Calculated properties

tetragonal Al1 Cu1 Pt2 [P4/mmm, no. 123]; DFT-PBEsol; N(E) within ~0.2 eV of EF: 0.187 states/eV per atom; Fermi-surface average of vF: 5.912 10⁵ m/s
monoclinic Mo1 Sb4 V1 [Cm, no. 8]; DFT (r2SCAN); N(E) within ~0.2 eV of EF: 0.475 states/eV per atom
hexagonal C3 Mo1 V1 W1 [P6̄, no. 174]; BLYP; N(E) within ~0.2 eV of EF: 0.483 states/eV per atom
AgCuAu2 [Pmm2]; WC; N(E) within ~0.2 eV of EF: 0.300 states/eV per atom; Fermi-surface average of vF: 10.22 10⁵ m/s
rhombohedral Sc4 Te3 [R3̄m, no. 166], on the lattice of Sc4Se3; rVV10; N(E) within ~0.2 eV of EF: 0.615 states/eV per atom
ZrNbS3Te [P3m1]; rVV10; N(E) within ~0.2 eV of EF: 0.626 states/eV per atom; GH: 16.76 GPa; E_VRH: 43.57 GPa; c11: 93.93 GPa; c12: 25.39 GPa; c13: 16.10 GPa
CrB-type VB [Cmcm]; r²SCAN-L; N(E) within ~0.2 eV of EF: 0.302 states/eV per atom; Fermi-surface average of vF: 3.899 10⁵ m/s
VTiSiC3 [P3m1], at 6 GPa; HISS; N(E) within ~0.2 eV of EF: 0.226 states/eV per atom
trigonal Se2 Sn1 Te2 V1 [P3m1, no. 156]; hybrid DFT (HSE06); N(E) within ~0.2 eV of EF: 0.355 states/eV per atom; spin polarisation near the Fermi level: 17.04 %; largest single-site spin moment (m_max): 1.434 Bohr magnetons
rhombohedral Al2 Se1 Y2 [R3̄m, no. 166], on the lattice of Y2Ga2Se; r²SCAN+SOC; N(E) within ~0.2 eV of EF: 0.300 states/eV per atom
tetragonal Ca1 La2 Mg1 [P4/mmm, no. 123]; mBEEF; N(E) within ~0.2 eV of EF: 0.818 states/eV per atom; Fermi-surface average of vF: 2.355 10⁵ m/s
orthorhombic Cr1 Ir1 S1 [Cmcm, no. 63]; rVV10; N(E) within ~0.2 eV of EF: 0.598 states/eV per atom; GH: 49.21 GPa; E_VRH: 120.1 GPa; Poisson's ratio (Voigt–Reuss–Hill average): 0.220